First-principles data

A neutral vacant titanium site in orthorhombic O4Sr2Ti (Immm) (biaxially strained by -0.75% in the (100) plane, cell of 35 atoms) was studied in PBEsol+U, where its total spin moment per cell equals 4 μ_B and its maximum atom-resolved spin moment equals 0.639 μ_B. Within DFT-LDA, a neutral vacant aluminum site (site 1 of 6) in orthorhombic Al6As3PSb2 (Pmm2) (supercell size: 24 atoms) (remark: doubtful) is found to have a total spin moment per cell of 0.213 μ_B and a maximum atom-resolved spin moment of 0.022 μ_B. Indium replacing tin in tetragonal O4SiSn (P-421m) (1 of 4 replaced) was studied in GGA-PBE (remark: doubtful), where its total spin moment per cell equals 0.356 μ_B and its maximum atom-resolved spin moment equals 0.073 μ_B. Bromine replacing selenium (next to 3 Be and 1 Zn) in trigonal BeSe2Zn (P3m1) (1 of 18 replaced) was studied in HSE06 hybrid DFT (remark: doubtful), where its total spin moment per cell equals 1 μ_B. Within GGA-PBEsol, a neutral vacant indium site (next to 1 As and 3 Sb) in monoclinic As2GaIn4Sb3 (Cm) (supercell size: 30 atoms) (remark: doubtful: the moment doesn't fit the electron count, so bands are partly filled on this k-mesh) is found to have a total spin moment per cell of 0.552 μ_B and a maximum atom-resolved spin moment of 0.059 μ_B. Within BLYP, Hf substituting for Y (site 1 of 2) in Y2TaNbO8 (C2) (1 in 4) is found to have a total spin moment per cell of 1 μ_B and a maximum atom-resolved spin moment of 0.678 μ_B. Nitrogen replacing oxygen (next to 3 Cd and 1 Mg) in trigonal CdMgO3Zn (P3m1) (1 of 18 replaced) was studied in AM05, where its total spin moment per cell equals 1.037 μ_B and its maximum atom-resolved spin moment equals 0.452 μ_B. Bismuth replacing manganese in Al2MnO4 spinel (1 of 8 replaced) was studied in r2SCAN meta-GGA, where its total spin moment per cell equals 4 μ_B and its maximum atom-resolved spin moment equals 3.935 μ_B. Within GGA-PBEsol, nitrogen replacing oxygen (site 2 of 3) in monoclinic O5Ta2 (C2/m) (1 of 20 replaced) is found to have a total spin moment per cell of 1 μ_B and a maximum atom-resolved spin moment of 0.552 μ_B. Within GGA-PBEsol, iron replacing silicon in orthorhombic GeO4Si (Cmmm) (1 of 4 replaced) is found to have a total spin moment per cell of 2 μ_B and a maximum atom-resolved spin moment of 1.698 μ_B. Within GGA-PBEsol, neutral interstitial tantalum in monoclinic LaLuO8Ta2 (C2) (supercell size: 24 atoms) is found to have a total spin moment per cell of 1 μ_B and a maximum atom-resolved spin moment of 0.334 μ_B. Within PBE+D3(BJ), arsenic replacing tellurium in hexagonal InTe (P63/mmc) (x_As = 6.25%) (remark: doubtful: the moment doesn't fit the electron count, so bands are partly filled on this k-mesh) is found to have a total spin moment per cell of 0.534 μ_B and a maximum atom-resolved spin moment of 0.033 μ_B. Within r2SCAN meta-GGA, a neutral vacant nitrogen site in tetragonal AlIMg2N2 (I-4m2) (supercell size: 30 atoms) is found to have a total spin moment per cell of 1 μ_B and a maximum atom-resolved spin moment of 0.104 μ_B. A neutral vacant aluminum site (next to 4 As) in orthorhombic Al4As3P (Amm2) (supercell size: 64 atoms) was studied in HSE06 hybrid DFT (remark: doubtful), where its total spin moment per cell equals 3 μ_B. Within GGA-PBE, a neutral N vacancy (site 2 of 8) in Si5GeN8 (Pm) (28-atom cell) is found to have a total spin moment per cell of 1 μ_B and a maximum atom-resolved spin moment of 0.630 μ_B. A neutral vacant hydrogen site in cubic FeH6Sr2 (Fm-3m) (supercell size: 36 atoms) was studied in GGA-PBEsol, where its total spin moment per cell equals 1 μ_B and its maximum atom-resolved spin moment equals 0.605 μ_B. Lithium replacing magnesium (site 2 of 2) in rhombohedral Mg4O5Zn (R-3m) (1 of 16 replaced) was studied in GGA-PBE (remark: doubtful), where its total spin moment per cell equals 0.409 μ_B and its maximum atom-resolved spin moment equals 0.081 μ_B. Within PBE+U, Fe substituting for Al in rhombohedral LaAlO3 (R-3c) (1 in 8) is found to have a total spin moment per cell of 5 μ_B and a maximum atom-resolved spin moment of 4.173 μ_B. Tin replacing gallium (site 2 of 3) in rhombohedral AlGa3S6 (R3) (1 of 9 replaced) was studied in MS2 (remark: doubtful: the moment doesn't fit the electron count, so bands are partly filled on this k-mesh), where its total spin moment per cell equals 0.738 μ_B and its maximum atom-resolved spin moment equals 0.141 μ_B. Si substituting for N in CuAu-ordered AlGaN2 (P-4m2) (1 in 16) was studied in GGA-PBE, where its total spin moment per cell equals 1 μ_B and its maximum atom-resolved spin moment equals 0.199 μ_B. A neutral Cs vacancy in CsH2PO4 (P21/m) (32-atom cell) was studied in GGA-PBEsol, where its total spin moment per cell equals 1 μ_B. Selenium replacing iodine (2-fold site) in orthorhombic Ag2I3Tl (Cmcm) (1 of 12 replaced) was studied in PW91, where its total spin moment per cell equals 1 μ_B and its maximum atom-resolved spin moment equals 0.399 μ_B. Magnesium replacing sodium in O3-NaO2Rh (biaxial ε∥ = -3% on (0001), 25% Mg) was studied in GGA-PBEsol (remark: doubtful), where its total spin moment per cell equals 1 μ_B and its maximum atom-resolved spin moment equals 0.748 μ_B. Within GGA-PBE, N substituting for O in Li8ZrO6 (R-3) (16.7% N) is found to have a total spin moment per cell of 1 μ_B and a maximum atom-resolved spin moment of 0.876 μ_B.